Relaxed structures from a DFT study of IrCl(CO)3 adsorbed on Al/Ir-terminated IrAl(110) precovered with 3.9 C2H5 per nm²

They can include metastable forms and reference structures, such as a clean host or a free molecule. Learned potentials proposed many of the starting structures, and made any amorphous part.

A slab (Al32C11ClH20Ir33O3), relaxed in rev-vdW-DF2 with the first 32 atoms held:
100
Lattice="10.4141 0 0 -3.4714 9.8185 0 0 0 25" pbc="T T F"
Ir 0.868 1.227 6
Al 3.471 1.227 6
Ir 6.075 1.227 6
Al 8.678 1.227 6
Al 0 3.682 6
Ir 2.603 3.682 6
Al 5.207 3.682 6
Ir 7.81 3.682 6
Ir -0.868 6.136 6
Al 1.736 6.136 6
Ir 4.339 6.136 6
Al 6.943 6.136 6
Al -1.736 8.591 6
Ir 0.868 8.591 6
Al 3.471 8.591 6
Ir 6.075 8.591 6
Al 0 0 8.126
Ir 2.603 0 8.126
Al 5.207 0 8.126
Ir 7.81 0 8.126
Ir -0.868 2.455 8.126
Al 1.736 2.455 8.126
Ir 4.339 2.455 8.126
Al 6.943 2.455 8.126
Al -1.736 4.909 8.126
Ir 0.868 4.909 8.126
Al 3.471 4.909 8.126
Ir 6.075 4.909 8.126
Ir -2.603 7.364 8.126
Al 0 7.364 8.126
Ir 2.603 7.364 8.126
Al 5.207 7.364 8.126
Ir 0.879 1.219 10.196
Ir 6.058 1.244 10.245
Ir 2.639 3.658 10.204
Ir 7.811 3.688 10.217
Ir 4.349 6.131 10.213
Ir -0.903 6.158 10.205
Ir 0.86 8.594 10.207
Ir 6.082 8.581 10.22
Al 3.475 1.213 10.301
Al 8.692 1.221 10.29
Al 0.007 3.688 10.254
Al 5.22 3.683 10.292
Al 1.725 6.139 10.261
Al 6.942 6.133 10.324
Al -1.737 8.584 10.327
Al 3.468 8.591 10.299
Ir 0.868 4.903 12.239
Ir 4.43 9.754 12.328
Al 1.754 2.445 12.396
Al 7.068 2.435 12.366
Ir -0.783 2.476 12.379
Ir 4.335 2.46 12.438
Al -1.723 4.889 12.445
Al 3.432 4.939 12.373
Ir 2.587 7.332 12.392
Al 5.215 7.342 12.449
Al -3.429 9.8 12.423
Ir -0.834 9.807 12.419
Al 1.734 9.783 12.434
Ir 6.049 4.893 12.459
Ir 7.819 7.318 12.465
Al 0.006 7.363 12.451
C 4.026 2.829 14.415
C 5.579 4.941 14.472
C 2.352 0.246 14.558
Cl 7.062 0.598 14.584
C -0.527 2.451 14.556
C 2.568 7.325 14.577
C 7.676 7.333 14.639
Ir 6.001 3.028 14.66
H 2.136 1.291 14.783
H 0.521 2.245 14.814
H -2.018 9.517 14.819
H 9.309 1.58 14.894
H 3.614 7.232 14.888
H 2.253 8.325 14.883
H 7.544 6.294 14.959
H -1.744 7.637 14.991
H 5.583 7.882 15.033
H -0.343 4.568 15.07
H 2.01 5.252 15.065
H 0.661 6.402 15.124
H 6.669 9.265 15.066
O 3.147 3.053 15.194
H 8.409 3.943 15.191
H 4.422 0.312 15.289
C -0.941 3.688 15.345
O 5.127 5.725 15.255
C 1.741 6.288 15.319
C 6.602 8.19 15.306
H 0.191 8.525 15.389
C 0.002 9.605 15.473
H -0.805 3.518 16.43
H 1.888 6.403 16.41
H 6.67 8.101 16.406
C 6.223 2.978 16.534
H -0.276 9.807 16.525
O 6.388 2.942 17.676

A slab (Al32C11ClH20Ir33O3), relaxed in rev-vdW-DF2 with the first 32 atoms held:
100
Lattice="10.4141 0 0 -3.4714 9.8185 0 0 0 25" pbc="T T F"
Ir 0.868 1.227 6
Al 3.471 1.227 6
Ir 6.075 1.227 6
Al 8.678 1.227 6
Al 0 3.682 6
Ir 2.603 3.682 6
Al 5.207 3.682 6
Ir 7.81 3.682 6
Ir -0.868 6.136 6
Al 1.736 6.136 6
Ir 4.339 6.136 6
Al 6.943 6.136 6
Al -1.736 8.591 6
Ir 0.868 8.591 6
Al 3.471 8.591 6
Ir 6.075 8.591 6
Al 0 0 8.126
Ir 2.603 0 8.126
Al 5.207 0 8.126
Ir 7.81 0 8.126
Ir -0.868 2.455 8.126
Al 1.736 2.455 8.126
Ir 4.339 2.455 8.126
Al 6.943 2.455 8.126
Al -1.736 4.909 8.126
Ir 0.868 4.909 8.126
Al 3.471 4.909 8.126
Ir 6.075 4.909 8.126
Ir -2.603 7.364 8.126
Al 0 7.364 8.126
Ir 2.603 7.364 8.126
Al 5.207 7.364 8.126
Ir 0.889 1.214 10.192
Ir 6.055 1.246 10.241
Ir 2.642 3.655 10.207
Ir 7.813 3.686 10.22
Ir 4.353 6.128 10.214
Ir -0.897 6.154 10.212
Ir 0.863 8.59 10.211
Ir 6.067 8.589 10.213
Al 3.476 1.209 10.305
Al 8.691 1.226 10.284
Al 0.011 3.689 10.252
Al 5.223 3.682 10.298
Al 1.729 6.138 10.263
Al 6.947 6.133 10.318
Al -1.738 8.574 10.319
Al 3.466 8.592 10.298
Ir 0.883 4.899 12.243
Ir 4.44 9.758 12.321
Al 1.754 2.437 12.403
Ir 4.335 2.449 12.446
Al 7.071 2.427 12.366
Ir -0.781 2.486 12.365
Al 3.444 4.936 12.379
Ir -2.582 7.31 12.406
Ir 2.6 7.334 12.393
Al 5.227 7.34 12.444
Al -3.423 9.805 12.398
Ir -0.846 9.796 12.425
Al 1.737 9.778 12.421
Al -1.718 4.892 12.464
Ir 6.06 4.886 12.469
Al 0.012 7.356 12.471
C 4.037 2.787 14.43
C 7.002 7.782 14.378
C -0.357 2.369 14.517
C 5.611 4.916 14.495
H 5.949 7.473 14.536
C 2.458 0.119 14.593
Cl 7.185 0.603 14.605
C 2.691 7.296 14.576
H 6.943 8.867 14.595
H 0.719 2.261 14.727
Ir 6.011 2.998 14.666
H 9.589 1.431 14.85
H 2.174 1.14 14.851
H 3.745 7.22 14.861
H 2.377 8.294 14.89
H -1.852 9.309 14.878
H -0.345 4.47 15.12
H 2.194 5.212 15.086
H 0.815 6.321 15.149
H 4.556 0.298 15.229
O 3.156 2.971 15.216
H 8.481 3.686 15.277
O 5.197 5.695 15.304
C 1.899 6.243 15.335
C -0.846 3.526 15.38
H 7.791 5.998 15.354
H -1.534 7.388 15.437
H 0.413 8.474 15.352
C 0.174 9.542 15.45
C 7.823 7.089 15.466
H -0.643 3.322 16.448
H 2.058 6.369 16.422
C 6.227 2.933 16.539
H 7.424 7.334 16.467
H -0.064 9.725 16.515
O 6.382 2.884 17.683

A slab (Al32C11ClH20Ir33O3), relaxed in rev-vdW-DF2 with the first 32 atoms held:
100
Lattice="10.4141 0 0 -3.4714 9.8185 0 0 0 25" pbc="T T F"
Ir 0.868 1.227 6
Al 3.471 1.227 6
Ir 6.075 1.227 6
Al 8.678 1.227 6
Al 0 3.682 6
Ir 2.603 3.682 6
Al 5.207 3.682 6
Ir 7.81 3.682 6
Ir -0.868 6.136 6
Al 1.736 6.136 6
Ir 4.339 6.136 6
Al 6.943 6.136 6
Al -1.736 8.591 6
Ir 0.868 8.591 6
Al 3.471 8.591 6
Ir 6.075 8.591 6
Al 0 0 8.126
Ir 2.603 0 8.126
Al 5.207 0 8.126
Ir 7.81 0 8.126
Ir -0.868 2.455 8.126
Al 1.736 2.455 8.126
Ir 4.339 2.455 8.126
Al 6.943 2.455 8.126
Al -1.736 4.909 8.126
Ir 0.868 4.909 8.126
Al 3.471 4.909 8.126
Ir 6.075 4.909 8.126
Ir -2.603 7.364 8.126
Al 0 7.364 8.126
Ir 2.603 7.364 8.126
Al 5.207 7.364 8.126
Ir 0.895 1.208 10.202
Ir 6.055 1.247 10.238
Ir 2.633 3.655 10.21
Ir 7.809 3.687 10.216
Ir 4.348 6.134 10.215
Ir -0.898 6.155 10.202
Ir 0.878 8.582 10.206
Ir 6.07 8.592 10.218
Al 3.466 1.203 10.306
Al 8.691 1.228 10.289
Al 0.007 3.685 10.254
Al 5.217 3.686 10.289
Al 1.73 6.132 10.264
Al 6.945 6.137 10.315
Al -1.73 8.586 10.323
Al 3.475 8.594 10.299
Ir 0.869 4.897 12.245
Ir 4.439 9.765 12.329
Ir 2.601 0.001 12.43
Al 7.048 2.441 12.372
Ir -0.817 2.497 12.361
Ir 4.315 2.46 12.423
Al 3.425 4.949 12.375
Ir -2.572 7.321 12.407
Ir 2.584 7.35 12.394
Al 0.001 7.352 12.432
Al 5.22 7.353 12.447
Al -3.423 9.814 12.428
Al 1.739 9.799 12.386
Al 1.725 2.425 12.452
Ir 6.043 4.902 12.452
Al 8.679 4.897 12.467
C 3.993 2.788 14.403
C 7.19 7.74 14.443
C -0.309 2.256 14.491
C 5.554 4.969 14.46
C -0.184 9.432 14.517
H 4.282 0.082 14.624
Cl 7.1 0.644 14.595
C 2.578 7.383 14.58
H 6.111 7.582 14.616
H 0.769 2.108 14.672
Ir 5.96 3.052 14.656
H 0.01 8.354 14.661
H -3.078 8.807 14.672
H 9.628 1.312 14.798
H 3.629 7.434 14.887
H 2.139 8.341 14.88
H 2.306 5.268 15.13
H 0.808 6.209 15.107
O 3.087 2.97 15.162
H -0.253 4.329 15.173
O 5.123 5.779 15.23
H 8.567 3.558 15.334
H 7.792 5.819 15.292
C 1.885 6.261 15.338
C -0.761 3.384 15.41
H -1.385 7.075 15.435
C 7.946 6.892 15.463
C 2.479 0.079 15.73
H 2.168 1.123 15.67
H -1.877 9.288 15.926
H 1.983 6.43 16.427
C 6.182 3.019 16.528
H -0.537 3.133 16.463
H 7.594 7.114 16.488
H -0.347 9.809 16.624
O 6.347 2.997 17.671

A slab (Al32C11ClH20Ir33O3), relaxed in rev-vdW-DF2 with the first 32 atoms held:
100
Lattice="10.4141 0 0 -3.4714 9.8185 0 0 0 25" pbc="T T F"
Ir 0.868 1.227 6
Al 3.471 1.227 6
Ir 6.075 1.227 6
Al 8.678 1.227 6
Al 0 3.682 6
Ir 2.603 3.682 6
Al 5.207 3.682 6
Ir 7.81 3.682 6
Ir -0.868 6.136 6
Al 1.736 6.136 6
Ir 4.339 6.136 6
Al 6.943 6.136 6
Al -1.736 8.591 6
Ir 0.868 8.591 6
Al 3.471 8.591 6
Ir 6.075 8.591 6
Al 0 0 8.126
Ir 2.603 0 8.126
Al 5.207 0 8.126
Ir 7.81 0 8.126
Ir -0.868 2.455 8.126
Al 1.736 2.455 8.126
Ir 4.339 2.455 8.126
Al 6.943 2.455 8.126
Al -1.736 4.909 8.126
Ir 0.868 4.909 8.126
Al 3.471 4.909 8.126
Ir 6.075 4.909 8.126
Ir -2.603 7.364 8.126
Al 0 7.364 8.126
Ir 2.603 7.364 8.126
Al 5.207 7.364 8.126
Ir 0.867 1.229 10.201
Ir 2.631 3.656 10.204
Ir 7.798 3.69 10.21
Ir 4.352 6.133 10.211
Ir -0.893 6.152 10.197
Ir 0.869 8.595 10.204
Ir 6.09 8.58 10.222
Al 3.472 1.211 10.304
Ir 6.056 1.239 10.257
Al 8.691 1.22 10.299
Al 0 3.676 10.261
Al 5.209 3.678 10.281
Al 1.731 6.136 10.26
Al 6.945 6.141 10.309
Al -1.727 8.594 10.316
Al 3.475 8.592 10.298
Ir 0.866 4.894 12.242
Ir 4.443 9.729 12.333
Ir -0.771 2.432 12.386
Al 1.747 2.419 12.432
Al 7.054 2.434 12.357
Ir 4.323 2.474 12.437
Al -1.711 4.878 12.405
Al 3.443 4.931 12.362
Ir 6.081 4.896 12.422
Ir -2.562 7.315 12.442
Ir 2.614 7.312 12.381
Al 0.032 7.359 12.434
Al -3.414 9.791 12.446
Ir -0.799 9.781 12.387
Al 5.234 7.333 12.477
Al 1.748 9.781 12.486
C 2.079 0.43 14.427
C 4.019 2.845 14.419
C 5.641 5.086 14.413
Cl 6.789 0.564 14.494
C 9.347 2.782 14.542
H 1.892 1.501 14.584
C -2.486 7.263 14.614
C 2.432 7.341 14.567
H 8.276 3.062 14.686
Ir 5.981 3.155 14.661
H -2.365 9.792 14.667
H -0.509 3.691 14.812
H 1.181 5.545 14.818
H 1.716 8.125 14.843
H 3.409 7.683 14.933
H -1.91 8.141 14.881
H 6.902 7.423 14.966
H -0.817 5.935 15.071
O 5.279 5.969 15.14
O 3.144 3.019 15.215
H 8.01 5.141 15.193
H 4.074 0.477 15.329
H 9.388 0.69 15.264
H 2.877 5.318 15.259
C 2.058 6.044 15.271
C -1.872 6.088 15.352
H -0.199 8.724 15.467
C -0.372 9.811 15.475
C 9.676 1.704 15.573
H 0.33 1.704 15.822
H 1.818 6.238 16.334
H -1.889 6.275 16.442
H 2.745 0.264 16.487
H 9.134 1.922 16.511
C 6.2 3.104 16.531
O 6.383 3.07 17.672

A slab (Al32C11ClH20Ir33O3), relaxed in rev-vdW-DF2 with the first 32 atoms held:
100
Lattice="10.4141 0 0 -3.4714 9.8185 0 0 0 25" pbc="T T F"
Ir 0.868 1.227 6
Al 3.471 1.227 6
Ir 6.075 1.227 6
Al 8.678 1.227 6
Al 0 3.682 6
Ir 2.603 3.682 6
Al 5.207 3.682 6
Ir 7.81 3.682 6
Ir -0.868 6.136 6
Al 1.736 6.136 6
Ir 4.339 6.136 6
Al 6.943 6.136 6
Al -1.736 8.591 6
Ir 0.868 8.591 6
Al 3.471 8.591 6
Ir 6.075 8.591 6
Al 0 0 8.126
Ir 2.603 0 8.126
Al 5.207 0 8.126
Ir 7.81 0 8.126
Ir -0.868 2.455 8.126
Al 1.736 2.455 8.126
Ir 4.339 2.455 8.126
Al 6.943 2.455 8.126
Al -1.736 4.909 8.126
Ir 0.868 4.909 8.126
Al 3.471 4.909 8.126
Ir 6.075 4.909 8.126
Ir -2.603 7.364 8.126
Al 0 7.364 8.126
Ir 2.603 7.364 8.126
Al 5.207 7.364 8.126
Ir 0.848 1.243 10.186
Ir 6.054 1.244 10.249
Ir 2.62 3.665 10.215
Ir 7.809 3.691 10.217
Ir -0.861 6.128 10.211
Ir 4.353 6.13 10.222
Ir 0.881 8.584 10.2
Ir 6.086 8.581 10.214
Al 3.462 1.215 10.259
Al 8.678 1.22 10.274
Al 0.008 3.695 10.302
Al 5.211 3.681 10.296
Al 1.741 6.131 10.303
Al 6.957 6.142 10.321
Al -1.735 8.59 10.27
Al 3.476 8.584 10.28
Ir 4.438 9.74 12.291
Ir -0.847 9.792 12.254
Ir -0.83 2.41 12.371
Al 1.707 2.437 12.405
Ir 4.244 2.428 12.435
Al 7.03 2.455 12.37
Ir 0.855 4.922 12.414
Al 3.43 4.926 12.384
Ir 6.067 4.918 12.437
Al 0.015 7.331 12.421
Ir 2.645 7.349 12.352
Ir -2.533 7.382 12.436
Al 1.742 9.782 12.439
Al -1.716 4.893 12.455
Al 5.235 7.352 12.488
Al -3.438 9.794 12.455
C 1.857 7.845 14.347
Cl 6.864 0.651 14.427
C 5.592 5.086 14.438
C 4.066 2.279 14.463
C 9.481 2.388 14.535
C 1.454 4.514 14.508
H 0.98 7.199 14.515
H 1.43 8.86 14.476
Ir 5.888 3.158 14.611
H 1.509 3.424 14.65
C -2.627 7.525 14.622
H 2.487 4.851 14.708
H 8.426 2.449 14.824
H -0.49 3.324 14.856
H 6.788 7.905 14.879
H -1.376 9.316 14.945
H 9.712 0.259 15.008
H 7.794 6.485 14.976
H 0.814 1.206 15.12
O 5.304 5.981 15.181
C -0.274 1.24 15.283
O 3.305 1.868 15.282
H -0.492 5.203 15.359
H -0.611 7.793 15.41
H 3.776 8.129 15.37
C -1.571 8.322 15.377
C 2.824 7.604 15.501
C 0.565 5.076 15.639
H 3.065 6.542 15.618
H 0.922 6.043 16.007
H -0.428 1.349 16.374
C 6.327 3.115 16.436
H 2.373 7.957 16.447
H -1.891 8.474 16.424
H 0.595 4.39 16.503
O 6.662 3.089 17.544

A slab (Al32C11ClH20Ir33O3), relaxed in rev-vdW-DF2 with the first 32 atoms held:
100
Lattice="10.4141 0 0 -3.4714 9.8185 0 0 0 25" pbc="T T F"
Ir 0.868 1.227 6
Al 3.471 1.227 6
Ir 6.075 1.227 6
Al 8.678 1.227 6
Al 0 3.682 6
Ir 2.603 3.682 6
Al 5.207 3.682 6
Ir 7.81 3.682 6
Ir -0.868 6.136 6
Al 1.736 6.136 6
Ir 4.339 6.136 6
Al 6.943 6.136 6
Al -1.736 8.591 6
Ir 0.868 8.591 6
Al 3.471 8.591 6
Ir 6.075 8.591 6
Al 0 0 8.126
Ir 2.603 0 8.126
Al 5.207 0 8.126
Ir 7.81 0 8.126
Ir -0.868 2.455 8.126
Al 1.736 2.455 8.126
Ir 4.339 2.455 8.126
Al 6.943 2.455 8.126
Al -1.736 4.909 8.126
Ir 0.868 4.909 8.126
Al 3.471 4.909 8.126
Ir 6.075 4.909 8.126
Ir -2.603 7.364 8.126
Al 0 7.364 8.126
Ir 2.603 7.364 8.126
Al 5.207 7.364 8.126
Ir 0.846 1.239 10.184
Ir 6.078 1.226 10.224
Ir 2.611 3.678 10.209
Ir 7.798 3.681 10.22
Ir -0.892 6.148 10.242
Ir 4.341 6.136 10.215
Ir 0.895 8.576 10.197
Ir 6.097 8.582 10.216
Al 3.475 1.225 10.27
Al 8.657 1.211 10.312
Al -0.001 3.683 10.272
Al 5.203 3.673 10.319
Al 1.736 6.133 10.278
Al 6.944 6.135 10.29
Al -1.72 8.602 10.255
Al 3.481 8.61 10.32
Ir 2.618 0.006 12.245
Ir 0.958 4.844 12.288
Al -0.001 0.036 12.402
Ir 7.782 0.027 12.438
Ir -0.827 2.444 12.368
Ir 4.332 2.4 12.426
Al 8.692 4.835 12.376
Ir 6.04 4.943 12.423
Ir 2.586 7.339 12.386
Al 0.018 7.379 12.429
Al 5.162 7.417 12.364
Ir -2.6 7.462 12.421
Al 1.757 2.436 12.454
Al 6.949 2.458 12.478
Al 3.475 4.888 12.467
Al 1.753 9.81 12.473
C 5.687 5.38 14.402
Cl -0.08 5.561 14.443
C -2.455 7.67 14.444
C 5.166 9.242 14.413
C -0.694 2.462 14.531
C 2.4 7.359 14.548
H 5.299 8.141 14.501
H 6.212 9.598 14.498
C 4.139 2.361 14.61
Ir 7.618 5.673 14.602
H 9.045 1.676 14.849
H 3.483 1.516 14.864
H 3.614 3.277 14.915
H -1.145 3.404 14.862
H 2.17 6.335 14.86
H 3.416 7.549 14.903
H 1.134 1.32 14.969
H 1.354 3.102 14.972
H 0.375 8.144 14.955
H 1.638 9.378 14.968
H 5.982 1.329 15.139
O 4.72 5.407 15.116
C 0.653 2.285 15.216
H 6.113 3.088 15.24
C 1.429 8.322 15.217
O -2.235 8.51 15.26
C 5.431 2.24 15.4
C 4.51 9.656 15.738
H 7.855 0.919 15.85
H 3.534 9.196 15.896
H 0.536 2.3 16.317
H 1.49 8.241 16.319
C 7.788 5.259 16.424
H 5.215 2.199 16.485
H 5.168 9.32 16.56
O 7.906 4.935 17.529

A slab (Al32C11ClH20Ir33O3), relaxed in rev-vdW-DF2 with the first 32 atoms held:
100
Lattice="10.4141 0 0 -3.4714 9.8185 0 0 0 30" pbc="T T F"
Ir 0.868 1.227 6
Al 3.471 1.227 6
Ir 6.075 1.227 6
Al 8.678 1.227 6
Al 0 3.682 6
Ir 2.603 3.682 6
Al 5.207 3.682 6
Ir 7.81 3.682 6
Ir -0.868 6.136 6
Al 1.736 6.136 6
Ir 4.339 6.136 6
Al 6.943 6.136 6
Al -1.736 8.591 6
Ir 0.868 8.591 6
Al 3.471 8.591 6
Ir 6.075 8.591 6
Al 0 0 8.126
Ir 2.603 0 8.126
Al 5.207 0 8.126
Ir 7.81 0 8.126
Ir -0.868 2.455 8.126
Al 1.736 2.455 8.126
Ir 4.339 2.455 8.126
Al 6.943 2.455 8.126
Al -1.736 4.909 8.126
Ir 0.868 4.909 8.126
Al 3.471 4.909 8.126
Ir 6.075 4.909 8.126
Ir -2.603 7.364 8.126
Al 0 7.364 8.126
Ir 2.603 7.364 8.126
Al 5.207 7.364 8.126
Ir 0.842 1.246 10.201
Ir 6.047 1.247 10.203
Ir 2.63 3.665 10.201
Ir 7.836 3.664 10.202
Ir -0.894 6.156 10.202
Ir 4.312 6.156 10.203
Ir 0.893 8.575 10.2
Ir 6.101 8.572 10.204
Al 3.466 1.221 10.297
Al 8.672 1.22 10.294
Al 0.002 3.686 10.294
Al 5.208 3.686 10.295
Al 1.731 6.131 10.294
Al 6.937 6.13 10.297
Al -1.734 8.594 10.296
Al 3.473 8.595 10.294
Ir 0.867 4.907 12.277
Ir 6.071 4.901 12.282
Ir -0.872 9.813 12.28
Ir 4.337 9.813 12.279
Ir 4.334 2.437 12.443
Ir 9.537 2.447 12.44
Al 1.73 2.458 12.438
Al 8.677 4.903 12.442
Ir 2.603 7.348 12.437
Al -0.004 7.368 12.439
Ir 7.805 7.354 12.449
Al 1.739 9.812 12.447
Al 6.943 9.813 12.442
Al 6.94 2.453 12.452
Al 3.477 4.903 12.456
Al 5.205 7.36 12.452
C 4.209 2.416 14.628
C 9.531 2.4 14.625
C 7.802 7.303 14.636
C 2.431 7.378 14.617
H 3.668 1.503 14.922
H 8.74 1.704 14.942
H 0.067 1.941 14.942
H 3.57 3.259 14.937
H 1.968 6.426 14.92
H 7.02 6.594 14.947
H 1.711 8.163 14.902
H -1.657 6.857 14.956
H 6.216 1.673 15.125
H 8.417 4.237 15.081
H -0.226 4.432 15.099
H 6.672 9.137 15.078
H -1.972 9.333 15.15
H 6.055 3.447 15.182
H 4.476 6.813 15.173
H 4.185 8.57 15.157
C -1.046 3.737 15.344
C 5.53 2.5 15.388
C 3.727 7.595 15.394
C -2.799 8.634 15.363
H -1.055 3.593 16.441
H 5.358 2.442 16.48
H 3.538 7.564 16.484
H -2.845 8.481 16.461
O 0.347 8.058 17.611
C 0.029 8.421 18.647
O 0.953 1.104 19.176
C 1.743 0.409 19.65
Ir -0.461 9.086 20.395
Cl 1.095 7.619 21.321
C -0.761 9.795 22.169
O 2.553 0.418 23.209
